amorphous In-Ga-Zn-O (In:Ga:Zn = 2:1:3), O atom (bonded to 2 In, 1 Ga and 1 Zn at 1.88 to 2.40 Å), defect-free, quenched sample 7; r2SCAN with semicore states (remark: such values missed their lab check; a learned potential made the glass; the sign means little, as η is near 1); quadrupole coupling C_Q of ¹⁷O 3.48 MHz
amorphous In-Ga-Zn oxide (In:Ga:Zn = 1:2:1), O atom (bonded to 1 In, 1 Ga and 1 Zn; 2.70 Å from the defect) at interstitial H (charge -1; as a hydroxyl; nearest metals Ga at 2.4 Å, Ga at 2.5 Å, In at 3.1 Å, Ga at 3.3 Å and Ga at 3.3 Å); LAK on r2SCAN geometries (remark: such values missed their lab check; a learned potential made the glass; metals trap two of the electrons, and in HSE06 such forms are almost never as stable as charge +1; includes a lasting rearrangement of the glass); quadrupole coupling C_Q of ¹⁷O 3.95 MHz
amorphous In-Zn oxide (In:Zn = 2:1), O atom (bonded to 4 In at 2.15 to 2.51 Å), defect-free, quenched sample 6; LAK on r2SCAN geometries (remark: such values missed their lab check; a learned potential made the glass); quadrupole coupling C_Q of ¹⁷O 2.28 MHz
amorphous In-Ga oxide (In:Ga = 1:2), O atom (bonded to 1 In and 3 Ga at 1.86 to 2.45 Å), defect-free, quenched sample 5; LAK on r2SCAN geometries (remark: such values missed their lab check; a learned potential made the glass; the sign means little, as η is near 1); quadrupole coupling C_Q of ¹⁷O -2.40 MHz
amorphous In-Ga-Zn-O (In:Ga:Zn = 3:2:1), O atom (bonded to 2 In and 1 Ga; 2.98 Å from the defect) at an O vacancy (charge 0; the missing O was bonded to 1 In, 1 Ga and 1 Zn; nearest metals Zn at 1.5 Å, Ga at 1.7 Å, In at 2.5 Å, In at 3.1 Å and Ga at 3.4 Å); HSE06 on r2SCAN geometries (remark: such values missed their lab check; a learned potential made the glass); quadrupole coupling C_Q of ¹⁷O 5.03 MHz
amorphous In-Ga-Zn-O (In:Ga:Zn = 1:4:1), O atom (bonded to 1 In and 2 Ga at 1.81 to 2.20 Å), defect-free, quenched sample 4; r2SCAN with semicore states (remark: such values missed their lab check; a learned potential made the glass; the sign means little, as η is near 1); quadrupole coupling C_Q of ¹⁷O -4.81 MHz
a-In-Ga-O (cation ratio In:Ga = 1:1), O atom (bonded to 3 Ga at 1.87 to 2.01 Å), defect-free, quenched sample 7; r2SCAN with semicore states (remark: such values missed their lab check; a learned potential made the glass); quadrupole coupling C_Q of ¹⁷O 5.07 MHz
amorphous In2O3, O atom (bonded to 3 In; to 4 In without the defect; 2.66 Å from the defect) at an O vacancy (charge +2; the missing O was bonded to 3 In; nearest metals In at 2.3 Å, In at 2.3 Å, In at 2.6 Å, In at 3.0 Å and In at 3.5 Å); r2SCAN (remark: such values missed their lab check; a learned potential made the glass; includes a lasting rearrangement of the glass); quadrupole coupling C_Q of ¹⁷O 5.31 MHz; field-gradient asymmetry η 0.46
amorphous In-Ga-Zn-O (In:Ga:Zn = 2:1:2), O atom (bonded to 1 Ga and 3 Zn; 3.54 Å from the defect) at interstitial H (charge -1; as a hydroxyl; nearest metals Zn at 2.4 Å, In at 2.5 Å, Zn at 2.6 Å, Zn at 3.0 Å and In at 3.0 Å); LAK on r2SCAN geometries (remark: such values missed their lab check; a learned potential made the glass; it may ionize in a larger cell; metals trap two of the electrons, and in HSE06 such forms are almost never as stable as charge +1; includes a lasting rearrangement of the glass; the sign means little, as η is near 1); quadrupole coupling C_Q of ¹⁷O 2.96 MHz
amorphous Ga-Zn oxide (Ga:Zn = 5:1), O atom (bonded to 3 Ga at 1.82 to 2.07 Å), defect-free, quenched sample 4; LAK on r2SCAN geometries (remark: such values missed their lab check; a learned potential made the glass); quadrupole coupling C_Q of ¹⁷O 5.46 MHz
a-Ga-Zn-O (cation ratio Ga:Zn = 1:1), O atom (bonded to 1 Ga and 3 Zn; 3.15 Å from the defect) at interstitial H (charge +1; as a hydroxyl; nearest metals Zn at 2.3 Å, Zn at 2.3 Å, Ga at 2.4 Å, Zn at 2.5 Å and Ga at 3.0 Å); HSE06 on r2SCAN geometries (remark: such values missed their lab check; a learned potential made the glass); quadrupole coupling C_Q of ¹⁷O 2.82 MHz
amorphous Ga2O3, O atom (bonded to 3 Ga at 1.85 to 1.95 Å) (the 3rd highest in coupling of 3 such), defect-free, quenched sample 6; r2SCAN with semicore states (remark: such values missed their lab check; a learned potential made the glass); quadrupole coupling C_Q of ¹⁷O 2.28 MHz
amorphous In-Ga-Zn oxide (In:Ga:Zn = 1:3:6), O atom (bonded to 2 Ga and 2 Zn; 3.91 Å from the defect) at an O vacancy (charge 0; the missing O was bonded to 2 Ga and 1 Zn; nearest metals Ga at 1.0 Å, Ga at 2.0 Å, Zn at 2.4 Å, Zn at 3.1 Å and Zn at 3.6 Å); r2SCAN (remark: such values missed their lab check; a learned potential made the glass); quadrupole coupling C_Q of ¹⁷O 2.38 MHz; field-gradient asymmetry η 0.64
a-In-Zn-O (cation ratio In:Zn = 5:1), O atom (bonded to 4 In; 3.63 Å from the defect) at an O vacancy holding two H (charge +2; as one H on metal and a hydroxyl; the missing O was bonded to 3 In; nearest metals In at 2.0 Å, In at 2.3 Å, In at 2.7 Å, Zn at 2.8 Å and In at 3.5 Å); r2SCAN (remark: such values missed their lab check; a learned potential made the glass); quadrupole coupling C_Q of ¹⁷O 2.47 MHz; field-gradient asymmetry η 0.67
amorphous In-Ga-Zn-O (In:Ga:Zn = 10:1:1), O atom (bonded to 3 In; 3.50 Å from the defect) at interstitial H (charge +1; as a hydroxyl; nearest metals Ga at 2.4 Å, In at 2.6 Å, In at 2.8 Å, In at 2.9 Å and Zn at 3.2 Å); r2SCAN (remark: such values missed their lab check; a learned potential made the glass; includes a lasting rearrangement of the glass); quadrupole coupling C_Q of ¹⁷O 4.58 MHz; field-gradient asymmetry η 0.87
amorphous In-Ga-Zn-O (In:Ga:Zn = 1:1:4), O atom (bonded to 1 In and 3 Zn; 3.13 Å from the defect) at an O vacancy with one H 4.2 Å away (charge -1; as H on metal; the missing O was bonded to 1 In and 3 Zn; the metals nearest to the vacant site are Ga at 1.5 Å, In at 1.8 Å, Zn at 2.5 Å, Zn at 2.6 Å and Zn at 3.3 Å); HSE06 on r2SCAN geometries (remark: such values missed their lab check; a learned potential made the glass; metals trap two of the electrons, and in HSE06 such forms are almost never as stable as charge +1); quadrupole coupling C_Q of ¹⁷O 2.79 MHz